First-principles data

LDA (VWN) predicts that monoclinic CrCo2Ni2 (space group C2/m) (remark: doubtful: it includes the strain energy of another functional's geometry) has an energy of mixing ΔE_mix (reference states: CrCo4 and CrNi4, both in space group I4/m) of 34.36 meV atom⁻¹.